Calculated properties

When polar orthorhombic (Pca21) HfO2 with Ba on 6.25% of the cation sites and compensating vacancies on 3.12% of the O sites ((111) film at +2% biaxial strain, one quasi-random Hf30Ba2O62 cell) is calculated with DFT-r2SCAN (remark: not checked against measurements), the a is 5.296 Å, the unit-cell parameter b is 5.080 Å and the cell length c is 5.157 Å.

We ran CCSD(T)//ωB97X-D3(BJ) on the gas-phase dissociative electron attachment e⁻ + SbMe2(tBu) → SbMe(tBu)⁻ + CH3 (remark: not checked against measurements) and found that its thermochemical threshold E_th(0 K) is 1.44 eV.

We ran r2SCAN-D4//ωB97X-D3(BJ) on the vapor-phase ligand metathesis of TaH2F3 with SiH4 giving TaH3F2 and SiH3F (remark: not checked against measurements) and found that its ΔH of reaction at 298 K is 58.0 kJ mol⁻¹.

When the etch step (*Ge)(*GeH)2GeH → the surface without it + GeH2(g) (GeH2 leaving, with its neighbour's H) on Ge(110), with one H on each top Ge atom (1.36 nm² cell) is calculated with r2SCAN+rVV10 (remark: this method missed its lab check on barriers; for the first to leave a perfect terrace; the products lie above the transition state; the saddle covers only part of the step), the kinetic barrier is 2.63 eV and the ΔE_overall (maximum of later-state minus earlier-state energy, incl. desorption) is 4.84 eV.

We ran PBEsol on r2SCAN geometries on vacancy-mediated migration of Bi in IrSi [Pnma] (substitutional on the Si site, paired with a Si vacancy, b < a < c setting, chemical potentials limited by the elemental phases or spontaneous vacancy formation, competing compounds neglected) (remark: the same calculation in r2SCAN missed its lab check; an upper bound; diffusion in real samples may be far faster) and found that its Ir-rich activation energy for diffusion via equilibrium vacancies is 3.09 eV and its Si-rich activation energy for diffusion via equilibrium vacancies is 4.55 eV.

When a single HF molecule on an intact free-standing monolayer of InSe (noncovalently adsorbed) is calculated with r2SCAN+rVV10, the M_tot (spin) is 0.00 μB.

When the intermediate in the aqueous cleavage of the Sc-N bond of Sc(OH)F(H2O)-NHSc(OH)2(H2O) (a cluster model of ScN) by HF with H3O⁺ (3 further explicit waters, etchant at 1 mol/L, its parts already together, a path on which the metal first binds the new group; at this point: with the bond whole and a new group other than water on the metal) is calculated with ωB97M-V/SMD//B3LYP-D4, the Wiberg bond order (WBO) of the scandium–nitrogen bond to the leaving group is 0.48, the IAO-derived charge of the scandium center is 1.43 e and the IAO atomic charge on the departing N atom is -0.99 e.

We ran DFT-HSE06 on a Si–vacancy defect pair (Si(As)–V(As)) in zinc-blende AsGa (charge -1, spin 1/2, about C1 symmetry, nucleus: As with 4 Ga at 2.45 to 2.49 Å, 2.49 Å from the atom with the most spin) (remark: this charge is never the stable one; the isotropic part lacks core polarization; in a test radical the isotropic part was over 25% off the all-electron value) and found that its isotropic hyperfine coupling to arsenic-75 is 128 MHz and its axial component T of the As-75 hyperfine tensor (A∥ = a_iso + 2T) is 16.8 MHz.

We ran DFT-PBEsol on polar orthorhombic (Pca21) ZrO2 with Ce on 12.5% of the cation sites ((111) film at -2% biaxial strain, one quasi-random Zr28Ce4O64 cell, uniform polarization reversal with oxygen crossing the cation planes, through Pbcm) (remark: not checked against measurements) and found that its polarization reversal barrier is 125.7 meV per formula unit, its energy difference between the reversed and initial states at fixed dopant positions is 6.6 meV per formula unit and its P_s = ΔP/2 along the c axis is 70.3 μC cm⁻².

When near-interfacial O_i defect in an a-HfO2/a-Al2O3 stack (inside the amorphous HfO2 film, 1.8 Å off interface 1, +2 state bonded to 2 aluminum and 1 oxygen, -2 state bonded to 4 aluminum) is calculated with DFT-r2SCAN (remark: one site in one model; the defect moves or rebonds away from this site; its depth differs with its charge; the same calculation in HSE06 missed its lab check), the disproportionation energy U_eff for 2 D^q → D^(q+1) + D^(q−1), q = +1 is -0.21 eV.

We ran B3LYP-D4/C-PCM on the first transition state in the aqueous cleavage of the Ge-Ge bond of Ge(OH)2F-GeH3 (a cluster model of germanium) by HF2⁻ (3 further explicit waters, etchant at 1 mol/L, associative path; at this point: Ge-F forms) (remark: the vibrations don't confirm a saddle) and found that its Ge–Ge distance to the leaving group is 2.433 Å, its unsigned wavenumber of the imaginary mode is 26 cm^-1, its length of the forming Ge–F bond is 2.585 Å and its entering group–reaction centre–leaving group angle is 80 °.

We ran HSE06-D3(BJ)//r2SCAN+rVV10 on the reaction O-H* + Pt(acac)2 → O-Pt(acac)* + Hacac (first ligand exchange) on hydroxylated α-Al2O3(0001) surface bearing 15.3 bridging OH per nm² (1.37 nm² supercell) (remark: r2SCAN+rVV10 missed its lab check on barriers) and found that its activation energy E_a measured from the adsorbed state is 2.12 eV, its transition-state energy relative to the separated reactants is 0.42 eV, its reverse energy barrier starting from an intermediate is 0.74 eV and its effective activation barrier E_eff (maximum height of any state above any preceding state, desorption included) is 2.12 eV.